First-principles data

At the r2SCAN level, a (0 0 1) slab of Sr2SiO4 (Fddd) (thickness t = 16.1 Å) shows a surface energy per unit area of 0.81 J/m2.
According to MACE-MPA-0 (machine-learned potential), the (001) surface of BiAlO3 (Pcca) (14.7 Å film) has a surface energy per unit area of 1.33 J/m2.
At the TM level, a (1 0 1) slab of Ta5Pd (P4/mmm) (thickness t = 12.4 Å) (remark: doubtful: it includes the strain energy of another functional's geometry) shows a surface energy per unit area of 2.98 J/m2.
At the LDA level, a (10-10) slab of Mn5Ir (P-62m) (thickness t = 15.1 Å) (remark: doubtful: it includes the strain energy of another functional's geometry) shows a surface energy per unit area of 4.01 J/m2.
At the rev-vdW-DF2 level, a (10-10) slab of ZrOsAs (P-62m) (thickness t = 5.7 Å) (remark: doubtful: it includes the strain energy of another functional's geometry) shows a surface energy per unit area of 2.19 J/m2.
According to PBEsol, a (1 0 0) slab of Hf2Zr2Nb3N7 (C2/m) (thickness t = 9.9 Å) has a surface energy per unit area of 2.20 J/m2.
According to PET-OMat-S (machine-learned potential), a (0 0 1) slab of VCr2 (I4/mmm) (thickness t = 17.2 Å) has a surface energy per unit area of 3.45 J/m2.
According to EAM (force field), the (110) surface of PdAuAgCu (P4mm) (8.1 Å film) has a surface energy per unit area of 1.29 J/m2.
At the r2SCAN level, the (11-20) surface of PtNi3Cu2Al4 (P3m1) (6.0 Å film) shows a surface energy per unit area of 1.65 J/m2.
According to LDA, a (1 1 0) slab of RuCoGaGe (F-43m) (thickness t = 10.4 Å) (remark: doubtful: it includes the strain energy of another functional's geometry) has a surface energy per unit area of 1.50 J/m2.
At the Stillinger-Weber (force field) level, the (010) surface of HgZn2Te3 (Cc) (13.2 Å film) shows a surface energy per unit area of 0.57 J/m2.
At the r2SCAN level, a (11-20) slab of ordered Ga0.5Al0.5P0.5As0.5 (P3m1) (thickness t = 3.9 Å) shows a surface energy per unit area of 0.66 J/m2.
At the r2SCAN level, a (1 1 0) slab of Pb2SeO4F2 (C2/c) (thickness t = 8.7 Å) shows a surface energy per unit area of 0.29 J/m2.
According to PBEsol, the (101) surface of Zr4CoGa (P4/mcc) (8.3 Å film) has a surface energy per unit area of 1.87 J/m2.
According to r2SCAN, the (010) surface of ZnBi2O4 (C2/m) (8.5 Å film) has a surface energy per unit area of 0.66 J/m2.
At the PBEsol level, the (100) surface of Hf4Se (I-42d) (16.5 Å film) shows a surface energy per unit area of 1.71 J/m2.
According to HSE06, a (0 0 1) slab of MgGaAs (C2) (thickness t = 7.5 Å) (remark: doubtful: it includes the strain energy of another functional's geometry) has a surface energy per unit area of 0.31 J/m2.
At the LDA level, the (010) surface of Ca3Rh (Pnma) (9.3 Å film) (remark: doubtful: it includes the strain energy of another functional's geometry) shows a surface energy per unit area of 0.79 J/m2.
At the SCAN+rVV10 level, the (110) surface of HfZr2Ag (P4/mmm) (11.1 Å film) (remark: doubtful: it includes the strain energy of another functional's geometry) shows a surface energy per unit area of 1.92 J/m2.
At the PBEsol level, the (10-11) surface of V3Cr2Al2 (R-3m) (14.3 Å film) (remark: doubtful) shows a surface energy per unit area of 3.03 J/m2.
According to vdW-DF2, a (0 1 0) slab of Na3Sr2CaSb2Bi (Amm2) (thickness t = 20.9 Å) (remark: doubtful: it includes the strain energy of another functional's geometry) has a surface energy per unit area of 0.61 J/m2.
At the r2SCAN+rVV10 level, a (1 0 0) slab of CoAu2Zn5 (I4/mmm) (thickness t = 3.9 Å) (remark: doubtful: it includes the strain energy of another functional's geometry) shows a surface energy per unit area of 1.30 J/m2.
At the PBEsol level, a (1 0 0) slab of Hf5TiN5 (C2/m) (thickness t = 4.7 Å) shows a surface energy per unit area of 3.28 J/m2.
According to HSE06, the (110) surface of LaYAg2 (Fm-3m) (5.2 Å film) (remark: doubtful: it includes the strain energy of another functional's geometry) has a surface energy per unit area of 0.88 J/m2.